crystal	symmetry	system	functional	remark	result
Fe2In3	P-3m1, #164	-	optB88-vdW	doubtful: it includes the strain energy of another functional's geometry	energy of formation 0.2 eV per atom
LaYBi2	R-3m, #166	-	HSE12	-	calculated band gap 0.0 eV
V2WSi6	C222, #21	-	PET-OMat-S (machine-learned potential)	-	volume 13 Å³ per atom
Si3C2Ge	I-4m2, #119	under biaxial strain of -1.5% in the (100) plane	HSE06	-	volume 13 Å³ per atom